Formula  Symmetry  Case  Functional  Result
Si  Fd-3m  in tension along [100], other stresses relaxed  RPBE  Cauchy stress at 1% tensile strain 1.22 GPa; Cauchy stress at 2.5% tensile strain 3.12 GPa; Cauchy stress at 5% tensile strain 6.35 GPa; Cauchy stress at 7.5% tensile strain 9.61 GPa; Cauchy stress at 10% tensile strain 12.8 GPa; Cauchy stress at 12.5% tensile strain 15.9 GPa
GaN  P63mc, no. 186  ordered substitutional alloy with Sc occupying 1/4 of the Ga sites, B4 parent lattice, cell formula Ga3ScN4, cell symmetry P3m1, total charge 0, complete (0001) planes of Sc, [0001] tensile test under uniaxial stress conditions  DFT-r2SCAN  Cauchy stress at 15% tensile strain 30.5 GPa; Cauchy stress at 16.2% tensile strain 30.2 GPa; Cauchy stress at 17.5% tensile strain 29.4 GPa
AlN  P63mc  ordered alloy with B on 1 of 4 Al sites, wurtzite structure, neutral Al3BN4 cell of symmetry P3m1, B fills whole (0001) planes, in tension along [0001], other stresses relaxed  DFT-PBEsol  Cauchy stress at 15% tensile strain 49.9 GPa; Cauchy stress at 16% tensile strain 49.9 GPa; Cauchy stress at 17.5% tensile strain 49.6 GPa; Cauchy stress at 20% tensile strain 45.4 GPa
cubic GaAs  F-43m, no. 216  relaxed [111] tensile loading at a fixed hydrostatic pressure of 4 GPa, with the pressurized crystal as the stress and strain reference  RPBE  Cauchy stress at 15% tensile strain 13.8 GPa; Cauchy stress at 17.5% tensile strain 14.1 GPa; Cauchy stress at 20% tensile strain 13.7 GPa